Simulation summary

crystal; space group; theory; result; experiment
NaNpO6Sr2; P21/c, No. 14; r2SCAN; E_f -2.9 eV/atom; -
Cl12Cs4InMn3; Im-3m, No. 229; r²SCAN+U+rVV10; theoretical band gap 0.5 eV; -
CaIrZnAl; Cmc21; r2SCAN; "average Bader charge of Ca 1.39 e; average Bader charge of Ir -2.77 e; average Bader charge of Zn -0.04 e; average Bader charge of Al 1.42 e"; -
AgMnTe2; R-3m, No. 166; r2SCAN; cell volume per atom 25 Å3/atom; -
beta-B3BiO6; -; r²SCAN shifted to the HSE06 gap; "refractive index at 589 nm at 48° to the c axis 1.88; RI at 589 nm (along b) 1.92; refractive index n at 42° from [100] (λ = 589 nm) 1.92"; B3BiO6 (C2): refractive index 1.7585 (single crystal, least principal value)
FeGeOSe; P212121, No. 19; r2SCAN; theoretical band gap 0.7 eV; -
As2Br9Tl3; Cm, No. 8; r²SCAN+rVV10 shifted to the HSE06 gap; "theoretical absorption onset relative to the band gap 0.08 eV; direct-transition absorption onset at α = 10 × 10⁴ cm⁻¹ 2.91 eV; direct absorption coefficient at 589 nm 0.00 per μm; photovoltaic efficiency limit of a 0.5 μm film from direct optical transitions 10.3 %"; -
BeCdSn2P4; I-4; r2SCAN; "Vzz(P) -6.97 ×10²¹ V/m²; phosphorus electric field gradient (EFG) asymmetry parameter 0.75"; -